cubic RhAl intermetallic (space group Pm-3m, No. 221), W randomly substituted for Rh, Rh-site fraction 6%, overall site fraction 2.8/100 | PBEsol | typical W–W nearest-neighbor distance 4.36 Å | typical shortest W–Rh distance for each W atom 3.00 Å | typical shortest W–Al distance for each W atom 2.58 Å | typical Rh–Rh nearest-neighbor distance 2.96 Å | typical shortest Rh–Al distance for each Rh atom 2.56 Å | typical Al–Al nearest-neighbor distance 2.97 Å